Calculated properties

With DFT-r2SCAN, we obtain for CaIrZnSi2 (I-4m2, tetragonal) a field gradient Vzz (Si) of -1.60 ×10²¹ V/m². With r²SCAN+rVV10, we obtain for a film of Sn(100) on α-cristobalite-type SiO2(001) (remark: this method failed a lab check: a work of adhesion's change between two substrates) a work of separation of 0.16 J/m², a work of adhesion (at most twice the metal's surface energy) of 0.16 J/m² and a contact angle of 137 degrees. Measurements on Sn on SiO2 find a work of adhesion of 0.198 J/m² (1423 K, liquid metal, in high vacuum, sessile drop). Calculations on Ca3Au2Sn3 (Cmcm, orthorhombic) with DFT-r2SCAN yield a field gradient Vzz (Au) of 17.3 ×10²¹ V/m², a field gradient's asymmetry (Au) of 0.27, a quadrupole coupling size (Au) of 229 MHz and a highest NQR line (Au) of 116 MHz. Calculations on Zr4C2As (Cmcm, orthorhombic) with DFT-r2SCAN yield an electrons outside the atoms per formula unit of 0.02.